Relaxed structures from a DFT study of Sc(Me-amd)3 adsorbed on Al/Sc-terminated Al3Sc(111) precovered with 15.3 Al per nm²

They can include metastable forms and reference structures, such as a clean host or a free molecule. Learned potentials proposed many of the starting structures, and made any amorphous part.

A slab (Al115C12H27N6Sc29), relaxed in rev-vdW-DF2 with the first 56 atoms held:
189
Lattice="15.3199 0 0 -7.66 13.2674 0 0 0 32.5" pbc="T T F"
Sc 0 0 6
Al 7.66 0 6
Al 2.736 0.948 6
Al 10.396 0.948 6
Sc 5.471 1.895 6
Al 13.131 1.895 6
Al 0.547 2.843 6
Al 8.207 2.843 6
Al 3.283 3.791 6
Sc 10.943 3.791 6
Al -1.641 4.738 6
Al 6.019 4.738 6
Sc 1.094 5.686 6
Al 8.754 5.686 6
Al -3.83 6.634 6
Al 3.83 6.634 6
Al -1.094 7.581 6
Sc 6.566 7.581 6
Al 1.641 8.529 6
Al 9.301 8.529 6
Sc -3.283 9.477 6
Al 4.377 9.477 6
Al -0.547 10.424 6
Al 7.113 10.424 6
Al -5.471 11.372 6
Sc 2.189 11.372 6
Al -2.736 12.32 6
Al 4.924 12.32 6
Al 6.019 0.316 8.364
Al 13.678 0.316 8.364
Al 1.094 1.264 8.364
Sc 8.754 1.264 8.364
Al 3.83 2.211 8.364
Al 11.49 2.211 8.364
Sc -1.094 3.159 8.364
Al 6.566 3.159 8.364
Al 1.641 4.107 8.364
Al 9.301 4.107 8.364
Sc 4.377 5.054 8.364
Al 12.037 5.054 8.364
Al -0.547 6.002 8.364
Al 7.113 6.002 8.364
Al 2.189 6.95 8.364
Sc 9.848 6.95 8.364
Al -2.736 7.897 8.364
Al 4.924 7.897 8.364
Sc 0 8.845 8.364
Al 7.66 8.845 8.364
Al -4.924 9.793 8.364
Al 2.736 9.793 8.364
Al -2.189 10.74 8.364
Sc 5.471 10.74 8.364
Al 0.547 11.688 8.364
Al 8.207 11.688 8.364
Sc -4.377 12.636 8.364
Al 3.283 12.636 8.364
Al 4.404 0.634 10.739
Al -0.523 1.573 10.74
Al 7.137 1.584 10.732
Sc 2.224 2.534 10.744
Al 9.85 2.515 10.733
Al 12.611 3.447 10.718
Al 4.943 3.508 10.717
Al 10.393 5.36 10.741
Al 5.458 6.341 10.74
Al 8.21 7.269 10.742
Al -4.386 8.185 10.73
Sc 3.265 8.23 10.748
Al -1.65 9.127 10.741
Al 6.004 9.189 10.722
Al 1.063 10.098 10.688
Al -3.824 11.054 10.743
Al 3.826 11.065 10.727
Al 6.571 12.005 10.746
Al -5.975 12.952 10.735
Al 1.636 12.97 10.721
Sc 12.041 0.622 10.79
Al 0.022 4.423 10.783
Sc 7.669 4.43 10.784
Al 2.724 5.394 10.776
Sc -2.194 6.286 10.764
Al 0.533 7.229 10.776
Sc 8.759 10.111 10.773
Sc -1.092 12.004 10.778
Sc 5.557 1.972 13.047
Sc 10.985 3.719 13.042
Sc 6.538 7.677 13.034
Sc -3.332 9.414 13.045
Sc 2.092 11.37 12.999
Al 2.849 0.966 13.143
Al 0.638 2.792 13.124
Al 3.371 3.872 13.1
Al 6.031 4.854 13.139
Al 11.464 6.561 13.143
Al 1.533 8.543 13.056
Al 4.309 9.53 13.113
Al -0.645 10.371 13.097
Sc -7.561 13.24 13.054
Al 7.63 0.012 13.192
Al 10.413 0.903 13.205
Al 13.221 1.829 13.159
Al 8.255 2.884 13.2
Al -1.621 4.648 13.155
Al 9.284 8.491 13.178
Al 7.083 10.464 13.168
Al -5.41 11.379 13.185
Sc 1.092 5.664 13.256
Al 8.757 5.699 13.276
Al 3.822 6.701 13.271
Al -1.148 7.536 13.298
Al -2.718 12.327 13.27
Al 4.906 12.315 13.287
Al 0.672 10.269 15.413
Al 12.679 2.989 15.547
Al 2.151 7.847 15.513
Al 3.359 10.655 15.494
Al 1.433 12.921 15.539
Al 14.262 0.742 15.61
Al 1.647 1.032 15.584
Al 4.366 1.335 15.618
Al 7.307 1.837 15.609
Al 10.064 2.301 15.591
Al 5.493 3.806 15.561
Al 11.136 5.158 15.587
Al 6.581 6.295 15.569
Al -3.119 7.675 15.556
Al 4.88 8.413 15.552
Al 7.529 9.068 15.56
Al -5.033 9.593 15.56
Al -2.064 10.124 15.564
Al 8.513 11.718 15.584
Al 0.062 3.288 15.709
Al 2.754 3.607 15.681
Al -1.372 5.602 15.703
Al 8.451 4.376 15.847
Al 9.233 7.045 15.819
Al 5.919 11.335 15.768
Al -4.067 12.046 15.822
Al 11.698 0.103 15.92
Al -1.314 12.662 15.859
Al 3.94 6.004 16.433
Al 1.177 5.615 16.536
Al -0.475 8.047 16.514
H 5.136 9.803 18.301
N 3.741 5.992 18.477
Sc 2.08 7.868 18.527
N -0.336 8.26 18.53
N 1.504 5.456 18.554
H 5.672 6.781 18.602
H 2.717 11.315 18.567
H 1.088 12.011 18.632
H -0.513 4.899 18.673
H -1.659 6.639 18.725
N 1.205 9.888 18.705
C -0.029 9.542 18.958
C 1.726 11.202 19.028
H 5.577 5.067 19.064
C 2.743 5.323 19.084
C 5.059 6.039 19.131
H -2.415 8.197 19.06
H -1.989 10.403 19.079
C 0.415 4.738 19.234
C -1.484 7.619 19.189
H 0.597 3.651 19.252
C 4.964 9.633 19.373
N 3.786 8.809 19.537
C -1.047 10.398 19.649
H 5.876 9.151 19.775
H -0.696 11.43 19.755
H 4.867 10.622 19.86
H 2.737 3.396 19.97
H 1.833 11.337 20.12
H 4.978 6.346 20.186
C 2.969 4.433 20.268
H 0.273 5.095 20.267
H -1.303 7.473 20.268
H 4.002 4.465 20.62
N 2.205 7.747 20.716
C 3.309 8.515 20.741
H -1.269 9.999 20.653
H 2.3 4.689 21.101
H 0.565 6.878 21.662
C 1.479 7.431 21.924
H 5.041 8.899 21.959
C 3.95 9.02 22.008
H 3.756 10.099 22.125
H 1.161 8.329 22.487
H 2.053 6.791 22.623
H 3.574 8.505 22.899

A slab (Al115C12H27N6Sc29), relaxed in rev-vdW-DF2 with the first 56 atoms held:
189
Lattice="15.3199 0 0 -7.66 13.2674 0 0 0 32.5" pbc="T T F"
Sc 0 0 6
Al 7.66 0 6
Al 2.736 0.948 6
Al 10.396 0.948 6
Sc 5.471 1.895 6
Al 13.131 1.895 6
Al 0.547 2.843 6
Al 8.207 2.843 6
Al 3.283 3.791 6
Sc 10.943 3.791 6
Al -1.641 4.738 6
Al 6.019 4.738 6
Sc 1.094 5.686 6
Al 8.754 5.686 6
Al -3.83 6.634 6
Al 3.83 6.634 6
Al -1.094 7.581 6
Sc 6.566 7.581 6
Al 1.641 8.529 6
Al 9.301 8.529 6
Sc -3.283 9.477 6
Al 4.377 9.477 6
Al -0.547 10.424 6
Al 7.113 10.424 6
Al -5.471 11.372 6
Sc 2.189 11.372 6
Al -2.736 12.32 6
Al 4.924 12.32 6
Al 6.019 0.316 8.364
Al 13.678 0.316 8.364
Al 1.094 1.264 8.364
Sc 8.754 1.264 8.364
Al 3.83 2.211 8.364
Al 11.49 2.211 8.364
Sc -1.094 3.159 8.364
Al 6.566 3.159 8.364
Al 1.641 4.107 8.364
Al 9.301 4.107 8.364
Sc 4.377 5.054 8.364
Al 12.037 5.054 8.364
Al -0.547 6.002 8.364
Al 7.113 6.002 8.364
Al 2.189 6.95 8.364
Sc 9.848 6.95 8.364
Al -2.736 7.897 8.364
Al 4.924 7.897 8.364
Sc 0 8.845 8.364
Al 7.66 8.845 8.364
Al -4.924 9.793 8.364
Al 2.736 9.793 8.364
Al -2.189 10.74 8.364
Sc 5.471 10.74 8.364
Al 0.547 11.688 8.364
Al 8.207 11.688 8.364
Sc -4.377 12.636 8.364
Al 3.283 12.636 8.364
Sc 12.052 0.636 10.748
Al -0.524 1.593 10.716
Sc -2.191 6.303 10.747
Al 5.455 6.309 10.723
Al 8.215 7.254 10.721
Al -4.385 8.189 10.704
Sc 3.273 8.219 10.746
Al -1.63 9.141 10.723
Al 6.009 9.176 10.704
Al 1.087 10.102 10.742
Sc 8.759 10.107 10.733
Al -3.827 11.076 10.716
Al 3.819 11.065 10.739
Sc -1.087 12 10.747
Al 6.571 12.001 10.702
Al -5.992 12.962 10.704
Al 4.393 0.65 10.754
Al 7.121 1.579 10.769
Sc 2.203 2.543 10.757
Al 9.845 2.518 10.755
Al 4.922 3.499 10.769
Al 12.605 3.467 10.755
Al 0.022 4.435 10.827
Sc 7.664 4.416 10.777
Al 10.397 5.349 10.759
Al 2.713 5.383 10.839
Al 0.544 7.251 10.821
Al 1.635 12.962 10.754
Sc 6.547 7.624 12.979
Sc -3.329 9.46 12.968
Sc -7.604 13.227 12.988
Al 2.768 0.941 13.121
Al 10.403 0.907 13.097
Sc 5.493 1.941 13.142
Al 13.214 1.851 13.112
Sc 10.947 3.72 13.129
Al 6.005 4.809 13.139
Al 9.285 8.509 13.135
Al 4.384 9.51 13.121
Al -0.598 10.384 13.11
Al 7.079 10.427 13.124
Al -5.449 11.368 13.105
Sc 2.153 11.4 13.106
Al 7.616 0.009 13.211
Al 0.539 2.806 13.221
Al -1.666 4.706 13.17
Al 8.75 5.715 13.221
Al 11.457 6.613 13.155
Al 3.83 6.68 13.175
Al -1.158 7.593 13.169
Al 1.592 8.578 13.179
Al -2.743 12.304 13.168
Al 4.964 12.301 13.164
Al 8.219 2.849 13.263
Al 3.309 3.808 13.289
Sc 1.078 5.709 13.469
Al 4.966 8.083 15.449
Al 13.872 0.174 15.493
Al 1.245 0.928 15.465
Al 3.797 1.856 15.549
Al 12.526 2.736 15.538
Al 7.008 6.172 15.467
Al -3.014 7.882 15.475
Al 7.583 8.926 15.478
Al -5.002 9.744 15.466
Al 3.277 10.181 15.503
Al -2.164 10.556 15.455
Al 8.214 11.575 15.466
Al 3.658 12.778 15.539
Al 10.049 1.906 15.595
Al 11.672 5.288 15.558
Al 0.554 10.1 15.595
Al -4.405 12.364 15.634
Al -1.849 13.233 15.638
Al 1.637 3.603 15.692
Al 5.654 3.839 15.665
Al 9.058 4.409 15.706
Al 3.613 5.545 15.748
Al 0.946 12.75 15.718
Al -0.895 4.822 15.772
Al 9.605 7.105 15.808
Al 2.209 7.794 15.765
Al 7.453 2.005 15.902
Al -0.451 7.529 15.865
Al 5.733 10.842 16.446
Al -0.541 2.305 16.823
Al 1.207 5.779 17.195
H 11.251 1.3 18.147
N 5.777 10.868 18.439
H -4.692 12.946 18.407
H -5.253 10.919 18.506
H 3.706 11.146 18.619
Sc 6.915 12.958 18.603
N -0.512 2.164 18.77
N 7.997 10.955 18.782
N 1.234 0.747 18.86
H 12.978 3.169 18.948
H 9.383 9.338 18.892
H 4.21 9.458 18.852
H 6.208 8.225 19.023
C 6.908 10.252 18.953
H 10.467 0.049 19.125
C 11.246 0.838 19.147
H 3.284 1.258 19.132
C 9.304 10.415 19.113
C 4.488 10.508 19.05
C 2.608 0.388 19.166
C 0.711 1.859 19.32
N 12.564 0.318 19.431
C -1.385 3.104 19.485
H -0.95 4.117 19.523
C 6.801 8.922 19.636
H 7.782 8.478 19.831
H 10.923 1.614 19.865
H 1.449 3.77 19.943
H 4.507 10.674 20.141
H -5.772 10.575 20.178
H -4.961 13.17 20.155
C 1.32 2.754 20.355
H -1.591 2.756 20.51
H 6.279 9.039 20.6
C 12.953 0.029 20.662
H 2.289 2.382 20.702
N 6.582 12.913 20.736
H 0.646 2.835 21.222
H 11.012 0.196 21.616
H -7.073 12.258 21.795
C 12.071 0.101 21.882
C 7.182 12.471 21.97
H 6.727 11.54 22.368
H 12.349 0.964 22.509
H 4.54 12.469 22.501
H 7.127 13.229 22.775

A slab (Al115C12H27N6Sc29), relaxed in rev-vdW-DF2 with the first 56 atoms held:
189
Lattice="15.3199 0 0 -7.66 13.2674 0 0 0 32.5" pbc="T T F"
Sc 0 0 6
Al 7.66 0 6
Al 2.736 0.948 6
Al 10.396 0.948 6
Sc 5.471 1.895 6
Al 13.131 1.895 6
Al 0.547 2.843 6
Al 8.207 2.843 6
Al 3.283 3.791 6
Sc 10.943 3.791 6
Al -1.641 4.738 6
Al 6.019 4.738 6
Sc 1.094 5.686 6
Al 8.754 5.686 6
Al -3.83 6.634 6
Al 3.83 6.634 6
Al -1.094 7.581 6
Sc 6.566 7.581 6
Al 1.641 8.529 6
Al 9.301 8.529 6
Sc -3.283 9.477 6
Al 4.377 9.477 6
Al -0.547 10.424 6
Al 7.113 10.424 6
Al -5.471 11.372 6
Sc 2.189 11.372 6
Al -2.736 12.32 6
Al 4.924 12.32 6
Al 6.019 0.316 8.364
Al 13.678 0.316 8.364
Al 1.094 1.264 8.364
Sc 8.754 1.264 8.364
Al 3.83 2.211 8.364
Al 11.49 2.211 8.364
Sc -1.094 3.159 8.364
Al 6.566 3.159 8.364
Al 1.641 4.107 8.364
Al 9.301 4.107 8.364
Sc 4.377 5.054 8.364
Al 12.037 5.054 8.364
Al -0.547 6.002 8.364
Al 7.113 6.002 8.364
Al 2.189 6.95 8.364
Sc 9.848 6.95 8.364
Al -2.736 7.897 8.364
Al 4.924 7.897 8.364
Sc 0 8.845 8.364
Al 7.66 8.845 8.364
Al -4.924 9.793 8.364
Al 2.736 9.793 8.364
Al -2.189 10.74 8.364
Sc 5.471 10.74 8.364
Al 0.547 11.688 8.364
Al 8.207 11.688 8.364
Sc -4.377 12.636 8.364
Al 3.283 12.636 8.364
Sc 12.04 0.636 10.742
Al -0.532 1.595 10.707
Sc 2.213 2.534 10.74
Al 4.93 3.491 10.749
Al 12.591 3.466 10.733
Al 10.396 5.358 10.747
Al 5.455 6.335 10.71
Al 8.208 7.27 10.713
Al -4.384 8.185 10.713
Al -1.631 9.143 10.728
Al 6 9.188 10.7
Sc 8.757 10.113 10.743
Al -3.823 11.064 10.722
Al 6.556 12.001 10.709
Al -5.987 12.953 10.699
Al 4.405 0.641 10.751
Al 7.128 1.58 10.76
Al 9.844 2.516 10.752
Al 0.024 4.432 10.792
Sc 7.66 4.427 10.756
Al 2.72 5.384 10.807
Sc -2.187 6.297 10.771
Al 0.55 7.248 10.83
Sc 3.269 8.218 10.766
Al 1.078 10.093 10.764
Al 3.807 11.062 10.753
Sc -1.085 12.004 10.773
Al 1.641 12.955 10.764
Sc 6.55 7.672 12.973
Sc -3.321 9.438 12.986
Sc -7.611 13.247 12.953
Al 2.781 0.931 13.137
Sc 5.532 1.939 13.122
Al 13.195 1.857 13.099
Al 0.58 2.779 13.099
Sc 10.939 3.737 13.102
Al 6.018 4.843 13.082
Al 9.299 8.512 13.134
Al 4.356 9.531 13.138
Al -0.603 10.368 13.143
Al 7.095 10.465 13.125
Al -5.445 11.381 13.14
Sc 2.131 11.383 13.133
Al 10.408 0.909 13.187
Al 8.234 2.868 13.169
Al 3.333 3.792 13.185
Al -1.637 4.629 13.181
Al 8.738 5.726 13.188
Al 3.868 6.639 13.229
Al 11.45 6.599 13.179
Al -1.145 7.554 13.206
Al -2.75 12.3 13.207
Al 4.951 12.323 13.173
Al 7.644 0.016 13.252
Sc 1.105 5.658 13.345
Al 1.597 8.558 13.286
Al 13.834 0.402 15.427
Al 1.253 1.081 15.441
Al 7.041 6.265 15.427
Al 3.818 1.812 15.519
Al 5.596 3.826 15.498
Al -2.995 7.843 15.497
Al 5.087 8.22 15.485
Al 7.682 8.995 15.471
Al -4.984 9.785 15.493
Al 3.026 9.976 15.542
Al -2.29 10.554 15.466
Al 8.264 11.702 15.485
Al 12.835 2.954 15.585
Al 8.877 4.381 15.644
Al 11.367 5.203 15.626
Al 3.698 12.665 15.614
Al 7.501 2.064 15.742
Al 10.322 2.088 15.68
Al 0.192 3.461 15.694
Al -1.411 5.614 15.722
Al 2.537 7.25 15.665
Al 0.393 10.607 15.685
Al -1.768 13.207 15.682
Al 2.793 4.398 15.829
Al -0.193 8.015 15.788
Al 5.684 10.877 15.787
Al -4.395 12.407 15.791
Al 1.13 13.059 15.834
Al 9.594 7.168 15.855
Al 4.759 5.971 16.776
Al 0.829 5.75 16.989
H 1.773 1.609 18.52
H 2.567 8.833 18.489
N 5.077 5.844 18.724
H 4.022 1.695 18.773
H 5.768 1.971 18.791
H 7.608 4.721 18.768
H 6.865 7.011 18.922
H 5.344 7.921 18.858
H -1.722 3.993 18.964
N 0.599 5.573 18.971
N 4.548 3.692 19.073
C 5.503 4.584 19.122
H 0.114 7.609 19.103
Sc 2.886 5.204 19.238
C 5.811 7.007 19.248
C 4.817 2.276 19.257
N 1.405 3.512 19.291
H -1.293 6.541 19.27
C 1.375 2.072 19.44
C 0.347 4.275 19.391
C -0.227 6.654 19.527
H 0.367 1.664 19.6
C 6.919 4.359 19.55
C 2.678 8.738 19.58
H 7.126 3.301 19.741
C -1.031 3.876 19.82
N 2.797 7.34 19.929
H 3.566 9.331 19.873
H 1.796 9.221 20.043
H -1.082 2.842 20.174
H 2.019 1.763 20.279
H 4.841 2.005 20.328
H 5.769 7.036 20.35
H 7.133 4.929 20.469
H -1.393 4.537 20.62
H -0.119 6.709 20.624
C 2.93 6.947 21.184
N 3.035 5.607 21.33
H 3.812 8.613 22.213
C 2.965 7.919 22.335
H 2.053 8.535 22.336
H 3.27 3.883 22.466
C 3.195 4.97 22.616
H 4.112 5.289 23.148
H 2.338 5.145 23.295
H 3.056 7.42 23.305

A slab (Al115C12H27N6Sc29), relaxed in rev-vdW-DF2 with the first 56 atoms held:
189
Lattice="15.3199 0 0 -7.66 13.2674 0 0 0 32.5" pbc="T T F"
Sc 0 0 6
Al 7.66 0 6
Al 2.736 0.948 6
Al 10.396 0.948 6
Sc 5.471 1.895 6
Al 13.131 1.895 6
Al 0.547 2.843 6
Al 8.207 2.843 6
Al 3.283 3.791 6
Sc 10.943 3.791 6
Al -1.641 4.738 6
Al 6.019 4.738 6
Sc 1.094 5.686 6
Al 8.754 5.686 6
Al -3.83 6.634 6
Al 3.83 6.634 6
Al -1.094 7.581 6
Sc 6.566 7.581 6
Al 1.641 8.529 6
Al 9.301 8.529 6
Sc -3.283 9.477 6
Al 4.377 9.477 6
Al -0.547 10.424 6
Al 7.113 10.424 6
Al -5.471 11.372 6
Sc 2.189 11.372 6
Al -2.736 12.32 6
Al 4.924 12.32 6
Al 6.019 0.316 8.364
Al 13.678 0.316 8.364
Al 1.094 1.264 8.364
Sc 8.754 1.264 8.364
Al 3.83 2.211 8.364
Al 11.49 2.211 8.364
Sc -1.094 3.159 8.364
Al 6.566 3.159 8.364
Al 1.641 4.107 8.364
Al 9.301 4.107 8.364
Sc 4.377 5.054 8.364
Al 12.037 5.054 8.364
Al -0.547 6.002 8.364
Al 7.113 6.002 8.364
Al 2.189 6.95 8.364
Sc 9.848 6.95 8.364
Al -2.736 7.897 8.364
Al 4.924 7.897 8.364
Sc 0 8.845 8.364
Al 7.66 8.845 8.364
Al -4.924 9.793 8.364
Al 2.736 9.793 8.364
Al -2.189 10.74 8.364
Sc 5.471 10.74 8.364
Al 0.547 11.688 8.364
Al 8.207 11.688 8.364
Sc -4.377 12.636 8.364
Al 3.283 12.636 8.364
Sc 12.045 0.635 10.738
Al -0.533 1.6 10.72
Sc 2.208 2.533 10.748
Al 9.85 2.514 10.748
Al 12.596 3.468 10.74
Al 10.398 5.355 10.743
Sc -2.188 6.302 10.748
Al 5.453 6.331 10.712
Al 8.21 7.27 10.708
Al -4.38 8.192 10.704
Al -1.624 9.147 10.729
Al 5.999 9.18 10.704
Sc 8.759 10.115 10.731
Al -3.822 11.071 10.723
Al 6.552 11.998 10.712
Al -5.99 12.956 10.706
Al 4.4 0.644 10.753
Al 7.128 1.579 10.755
Al 4.925 3.495 10.751
Al 0.02 4.43 10.818
Sc 7.659 4.433 10.75
Al 2.717 5.383 10.832
Al 0.548 7.245 10.84
Sc 3.266 8.213 10.762
Al 1.077 10.09 10.773
Al 3.808 11.058 10.754
Sc -1.087 12.009 10.779
Al 1.64 12.954 10.769
Sc 6.569 7.649 12.984
Sc -3.319 9.441 12.987
Sc -7.621 13.241 12.966
Sc 5.532 1.933 13.126
Al 13.191 1.862 13.105
Al 8.236 2.875 13.093
Sc 10.939 3.737 13.116
Al 6.016 4.829 13.078
Al 11.458 6.616 13.129
Al 9.313 8.498 13.107
Al 4.364 9.516 13.132
Al -0.602 10.37 13.144
Al 7.107 10.449 13.106
Al -5.454 11.368 13.142
Sc 2.136 11.37 13.147
Al 2.771 0.931 13.152
Al 10.415 0.898 13.17
Al 0.57 2.782 13.163
Al 3.321 3.78 13.175
Al -1.652 4.664 13.176
Al 8.745 5.709 13.211
Al 3.863 6.641 13.24
Al -1.143 7.561 13.18
Al -2.758 12.302 13.218
Al 4.949 12.316 13.164
Al 7.65 0.007 13.277
Al 1.609 8.546 13.285
Sc 1.082 5.664 13.472
Al 13.806 0.418 15.436
Al 7.756 8.919 15.407
Al 1.236 1.039 15.464
Al 5.583 3.818 15.496
Al 11.403 5.313 15.529
Al 7.133 6.258 15.467
Al -2.938 7.828 15.462
Al 5.121 8.212 15.459
Al -4.97 9.694 15.489
Al -2.289 10.553 15.466
Al 8.269 11.659 15.492
Al 3.8 1.792 15.56
Al 7.527 2.042 15.565
Al 10.376 2.012 15.648
Al 12.87 3.019 15.584
Al 3.044 9.954 15.555
Al 3.682 12.628 15.603
Al 8.948 4.346 15.658
Al 2.6 7.226 15.701
Al 0.389 10.582 15.691
Al 5.708 10.861 15.702
Al -1.792 13.209 15.703
Al 2.851 4.438 15.766
Al -1.306 5.594 15.764
Al -0.088 7.96 15.763
Al -4.405 12.355 15.788
Al 0.284 3.446 15.854
Al 1.096 13.037 15.925
Al 9.606 7.121 16.446
Al 4.847 5.988 16.82
Al 0.944 5.746 17.189
H 10.116 3.153 18.309
N 9.508 7.127 18.436
H 5.638 8.998 18.435
H 7.439 2.252 18.473
Sc 7.546 5.772 18.593
H 11.231 5.948 18.628
H 5.718 1.886 18.717
N 6.251 3.944 18.727
N 7.476 8.051 18.714
N 5.031 5.837 18.765
H 6.95 10.114 18.832
H -3.789 7.679 18.897
C 8.756 8.17 18.949
C 6.541 2.553 19.028
H 4.061 7.68 19.032
C 6.543 9.113 19.048
C 10.809 6.862 19.069
H -5.074 9.701 19.096
C 5.196 4.541 19.218
C 9.975 3.339 19.384
C 4.14 6.711 19.541
N 8.991 4.383 19.561
H 3.117 6.304 19.612
C 9.421 9.285 19.697
H 9.672 2.379 19.847
H 10.964 3.61 19.801
H 3.197 4.028 19.781
H 8.722 10.089 19.948
H 6.739 2.4 20.105
H 6.247 9.075 20.112
C 4.22 3.937 20.181
H 10.697 6.701 20.154
H 4.436 2.88 20.365
H 4.53 6.882 20.558
H 9.859 8.901 20.633
C 8.673 4.826 20.77
N 7.74 5.793 20.763
H 4.245 4.475 21.142
H 6.638 7.291 21.692
C 9.318 4.285 22.021
H 10.401 4.49 22.009
C 7.317 6.471 21.965
H 9.207 3.191 22.06
H 8.156 6.921 22.529
H 6.765 5.813 22.665
H 8.891 4.716 22.932

A slab (Al115Sc28), relaxed in rev-vdW-DF2 with the first 56 atoms held:
143
Lattice="15.3199 0 0 -7.66 13.2674 0 0 0 32.5" pbc="T T F"
Sc 0 0 6
Al 7.66 0 6
Al 2.736 0.948 6
Al 10.396 0.948 6
Sc 5.471 1.895 6
Al 13.131 1.895 6
Al 0.547 2.843 6
Al 8.207 2.843 6
Al 3.283 3.791 6
Sc 10.943 3.791 6
Al -1.641 4.738 6
Al 6.019 4.738 6
Sc 1.094 5.686 6
Al 8.754 5.686 6
Al -3.83 6.634 6
Al 3.83 6.634 6
Al -1.094 7.581 6
Sc 6.566 7.581 6
Al 1.641 8.529 6
Al 9.301 8.529 6
Sc -3.283 9.477 6
Al 4.377 9.477 6
Al -0.547 10.424 6
Al 7.113 10.424 6
Al -5.471 11.372 6
Sc 2.189 11.372 6
Al -2.736 12.32 6
Al 4.924 12.32 6
Al 6.019 0.316 8.364
Al 13.678 0.316 8.364
Al 1.094 1.264 8.364
Sc 8.754 1.264 8.364
Al 3.83 2.211 8.364
Al 11.49 2.211 8.364
Sc -1.094 3.159 8.364
Al 6.566 3.159 8.364
Al 1.641 4.107 8.364
Al 9.301 4.107 8.364
Sc 4.377 5.054 8.364
Al 12.037 5.054 8.364
Al -0.547 6.002 8.364
Al 7.113 6.002 8.364
Al 2.189 6.95 8.364
Sc 9.848 6.95 8.364
Al -2.736 7.897 8.364
Al 4.924 7.897 8.364
Sc 0 8.845 8.364
Al 7.66 8.845 8.364
Al -4.924 9.793 8.364
Al 2.736 9.793 8.364
Al -2.189 10.74 8.364
Sc 5.471 10.74 8.364
Al 0.547 11.688 8.364
Al 8.207 11.688 8.364
Sc -4.377 12.636 8.364
Al 3.283 12.636 8.364
Al 4.403 0.645 10.747
Sc 12.043 0.634 10.741
Al -0.535 1.6 10.716
Sc 2.205 2.533 10.734
Al 12.598 3.469 10.74
Al 10.391 5.357 10.747
Sc -2.194 6.302 10.749
Al 5.457 6.332 10.717
Al 8.209 7.265 10.723
Al -4.386 8.189 10.713
Al -1.625 9.144 10.73
Al 5.998 9.178 10.713
Sc 8.754 10.111 10.743
Al -3.823 11.069 10.72
Al 6.553 11.996 10.712
Al -5.99 12.954 10.7
Al 7.131 1.58 10.761
Al 9.843 2.514 10.755
Al 4.927 3.494 10.751
Al 0.014 4.431 10.811
Sc 7.655 4.425 10.753
Al 2.711 5.385 10.82
Al 0.547 7.245 10.836
Sc 3.266 8.213 10.757
Al 1.08 10.091 10.765
Al 3.807 11.057 10.752
Sc -1.086 12.005 10.766
Al 1.64 12.958 10.764
Sc 6.555 7.655 13.01
Sc -3.314 9.449 12.984
Sc -7.612 13.242 12.955
Al 2.774 0.936 13.134
Sc 5.532 1.94 13.122
Al 13.197 1.859 13.102
Sc 10.945 3.737 13.103
Al 3.314 3.781 13.144
Al 6.004 4.826 13.121
Al 9.305 8.517 13.14
Al 4.362 9.514 13.142
Al -0.598 10.373 13.14
Al 7.099 10.453 13.134
Al -5.445 11.378 13.142
Sc 2.134 11.382 13.135
Al 7.644 0.016 13.229
Al 10.412 0.909 13.187
Al 0.568 2.787 13.155
Al 8.235 2.871 13.165
Al -1.661 4.672 13.191
Al 8.732 5.719 13.186
Al 3.862 6.613 13.236
Al 11.455 6.612 13.157
Al -1.145 7.565 13.177
Al -2.754 12.313 13.194
Al 4.951 12.315 13.162
Al 1.609 8.55 13.285
Sc 1.076 5.667 13.441
Al 13.816 0.371 15.417
Al 1.235 1.052 15.444
Al 3.787 1.869 15.509
Al 7.103 6.231 15.502
Al -2.886 7.844 15.469
Al 5.107 8.236 15.501
Al 7.723 8.971 15.492
Al -4.944 9.783 15.501
Al 3.031 9.973 15.543
Al -2.296 10.625 15.455
Al 8.277 11.68 15.486
Al 5.881 0.034 15.638
Al 12.986 2.964 15.61
Al 5.626 3.848 15.605
Al 9.022 4.391 15.613
Al 11.531 5.227 15.564
Al 3.688 12.639 15.598
Al 10.44 2.058 15.687
Al 2.914 4.523 15.729
Al 2.595 7.26 15.669
Al 0.372 10.616 15.695
Al 7.578 2.127 15.768
Al -1.226 5.604 15.774
Al 9.681 7.146 15.836
Al -0.049 7.982 15.759
Al 5.702 10.868 15.808
Al -4.39 12.44 15.816
Al 1.115 13.078 15.804
Al 0.407 3.494 15.855
Al 4.804 6.024 16.943
Al 1.007 5.783 17.216
